Crystal  Symmetry  System  Theory  Remark  Surface energy σ [J m⁻²]
PdSe2  Pa-3  (001) surface, 9.4 Å film  MACE-MPA-0 (machine-learned potential)  -  0.2
B20 rhodium monogermanide  P213  (001) surface plane, film thickness 12.1 Å  DFT (PBE)  doubtful: it includes the strain energy of another functional's geometry  1.0